{"compound": "bare bixbyite In2O3(111)", "system": "surface O atom (bonded to 3 In, and to Mo of the adsorbate; 0.3 Å below the adsorbate-free surface's top heavy atom) beside intact adsorbed MoO2Cl2, coverage 0.56 per nm²", "method": "PBEsol ΔSCF on r2SCAN+rVV10 geometries", "remark": "its lab check passed, but had no case like this; at best metastable, as a reacted form is lower", "O 1s binding energy (referenced to the vacuum level of the adsorbate-free surface, calibrated to one measured line) [eV]": 536.12, "O 1s BE shift from the substrate signal [eV]": 1.01}
{"compound": "a bilayer of PtSSe (Se-Pt-S from the bottom) on HfS2 in AbC BcA stacking", "system": "sites lettered from the bottom, anions in capitals, strained to a common lattice", "method": "rev-vdW-DF2 with spin-orbit coupling", "remark": "not checked against measurements", "VBM relative to the vacuum level above (at 0.41 of the way from Γ to K) [eV]": -6.426, "layer-projected weight of the valence band maximum (VBM) on layer 1 from the bottom [%]": 0.00, "layer-projected weight of the valence band maximum (VBM) on layer 2 from the bottom [%]": 100, "conduction band minimum at M relative to the top vacuum level [eV]": -6.007, "CBM weight on layer 1 from the bottom [%]": 99, "CBM weight on layer 2 from the bottom [%]": 1}
{"compound": "B4 ZnO", "system": "In_Zn-N_O pair, charge +1, spin 1/2, about C1 symmetry, nucleus: Zn with 3 O at 1.96 to 1.99 Å and 1 N at 1.98 Å, 1.98 Å from the atom with the most spin", "method": "HSE06", "remark": "the isotropic part lacks core polarization", "isotropic part of the zinc-67 hyperfine coupling [MHz]": -16.6, "⁶⁷Zn anisotropic hyperfine constant b (A∥ = a + 2b) [MHz]": -2.69}
{"compound": "inward hopping of C at the Al termination of NiAl(100)", "system": "C areal density 1.5 nm⁻², initial state: most stable surface site, final state: most stable subsurface site no deeper than 2.15 Å", "method": "rev-vdW-DF2 + harmonic transition-state theory", "remark": "not checked against measurements; the saddle leads to a state with a displaced host atom", "lg(k/s⁻¹) at 200 °C": -8.6, "lg(k/s⁻¹) at 300 °C": -4.8, "lg(k/s⁻¹) at 400 °C": -2.0}
{"compound": "rearranged form of bare β-Si3N4(0001), after adsorbing 1.3 HF per nm²", "system": "reaction HF(g) → HF(surface, split or whole), 1.50 nm² cell", "method": "rev-vdW-DF2//r2SCAN+rVV10", "remark": "not checked against measurements; its edge-sharing tetrahedra may be unusually reactive", "average reaction energy from zero to this coverage [eV]": -3.99, "coverage-averaged reaction energy, 0.7 nm⁻² → this coverage [eV]": -4.01}
{"compound": "a free-standing (101) film of 6 cation layers cut from anatase (I41/amd) TiO2", "system": "2×1 cell, bare, doped with 2 Nd for Ti and 1 O vacancy per 39 Å² cell, dopants in the middle layers", "method": "one-shot HSE06 on r2SCAN+rVV10 orbitals and geometries", "remark": "not checked against measurements", "solution energy (taking up hexagonal Nd2O3 and giving off rutile TiO2) [eV per Nd]": 0.768}
{"compound": "indium zinc oxide (amorphous, 5 In per 1 Zn)", "system": "In atom (neighbours O at 2.07, 2.08, 2.35 and 2.41 Å; H at 1.81 Å; nearest metal In at 3.22 Å; 1.81 Å from the defect) at an O vacancy with one H 2.8 Å away (charge -1; as H on metal; the missing O was bonded to 2 In and 1 Zn; the metals nearest to the vacant site are In at 1.8 Å, Zn at 1.9 Å, In at 2.5 Å, Zn at 2.7 Å and In at 3.6 Å)", "method": "HSE06 ΔSCF on r2SCAN geometries", "remark": "not checked against measurements; a learned potential made the glass; it may ionize in a larger cell; metals trap two of the electrons, and in HSE06 such forms are almost never as stable as charge +1; without the cell's charged background, about 0.2 eV higher per unit of positive charge", "In 3d core-level binding energy shift relative to the In average in the defect-free film [eV]": 0.05}
{"compound": "indium zinc oxide (amorphous, 2 In per 1 Zn)", "system": "O atom (bonded to 4 In; 2.73 Å from the defect) at an O vacancy holding one H (charge +1; as H on metal; the missing O was bonded to 3 In and 1 Zn; nearest metals In at 2.1 Å, In at 2.2 Å, In at 2.5 Å, Zn at 2.7 Å and In at 3.6 Å)", "method": "r2SCAN", "remark": "such values missed their lab check; a learned potential made the glass; includes a lasting rearrangement of the glass", "¹⁷O quadrupolar coupling constant C_Q [MHz]": -2.10, "η_Q": 0.83}
{"compound": "c-Si", "system": "V_Si-Li_i pair, charge +1, spin 1, about C3v symmetry, nucleus: Si with 4 Si at 2.36 to 2.37 Å, 3.69 Å from the atom with the most spin, mean of 3 alike", "method": "HSE06", "spin density integrated over the atom's Voronoi cell [electrons]": 0.037, "N_s↑ − N_s↓ in the atom's PAW sphere [electrons]": 0.003, "p-projected spin magnetization within the atom's PAW sphere [electrons]": 0.014, "d-projected spin magnetization within the atom's PAW sphere [electrons]": 0.001}
{"compound": "Pca2_1 Hf0.5Zr0.5O2(111) ferroelectric capacitor with Rh(111) electrodes under short-circuit boundary conditions", "system": "6 cation planes thick, ordered alloy, fcc Rh strained to fit the film, abrupt single-domain model, polarization counted from cubic fluorite, with 1/2 O removed and 1/2 F added for each outermost cation at its top interface, polarized away from the top interface, planes counted from the interface that the polarization points away from", "method": "r2SCAN+rVV10", "remark": "not checked against measurements", "layer-averaged cation Bader charge (cation layer 1) [e]": 2.58, "layer-averaged cation Bader charge (cation layer 2) [e]": 2.67, "layer-averaged cation Bader charge (cation layer 3) [e]": 2.67, "layer-averaged cation Bader charge (cation layer 4) [e]": 2.67, "layer-averaged cation Bader charge (cation layer 5) [e]": 2.67, "layer-averaged cation Bader charge (cation layer 6) [e]": 2.53}
{"compound": "OH-terminated α-cristobalite SiO2(101) with 4.9 single Si-OH groups per nm²", "system": "band of the O-H stretch of weakly hydrogen-bonded OH bonded to Si (one mode per cell) at the reacting site after the step Ga-O-H* + HfCl4 → Ga-O-HfCl3* + HCl (earlier: GaMe3 binds at O-H and loses Me as CH4, then H2O replaces the grafted group's Me with OH, releasing CH4 (twice)), A_cell = 1.6 nm²", "method": "rev-vdW-DF2", "remark": "the product may have lower forms", "d_avg of the bonds involved in the stretching mode [Å]": 0.978}
{"compound": "gas-phase protolysis Sc(MeCp)3 + HI → Sc(MeCp)2I + MeCpH", "system": "MeCpH: 1-methylcyclopentadiene", "method": "ωB97M-V//ωB97X-D3(BJ)", "Eckart tunnelling correction κ for the highest-energy TS at 100 °C": 1, "Eckart tunnelling correction κ for the highest-energy TS at 200 °C": 1, "Eckart tunnelling correction κ for the highest-energy TS at 300 °C": 1, "Eckart tunnelling correction κ for the highest-energy TS at 400 °C": 1}